Calculated properties

RPBE//r²SCAN+rVV10 gives the etch step (*O)2SiF2 + HF(g) + NH3(g) → (*O)SiF3 + *OH + NH3(g) (HF breaking the Si-O back bond, with NH3 as the proton's relay) on α-quartz SiO2(0001) with 9.7 geminal silanols per nm² (1.44 nm² cell) (remark: not checked against measurements) an E_coads of both molecules before reaction (negative if bound) of -1.03 eV, a ΔEr from isolated reactants to desorbed products of 0.39 eV, a best-site net reaction energy including product desorption, relative to the separated reactants of 0.11 eV and an energy of reaction from the isolated reactants to the adsorbed products, without desorption of 0.32 eV.